{"compound": "Hf2VAuN", "space_group": "P4/mmm", "method": "r2SCAN", "color coordinate L*": 76, "CIELAB a*": -1, "CIELAB yellow-blue coordinate b*": -4, "colour coordinate C* (CIELAB)": 4}
{"compound": "Hf5Fe4Ni", "space_group": "P4/mmm", "method": "r2SCAN", "N_5d(E_F) of Hf in states/(eV·Hf atom)": 0.35, "N_3d(E_F) of Fe in states/(eV·Fe atom)": 0.31, "N_3d(E_F) of Ni in states/(eV·Ni atom)": 0.43}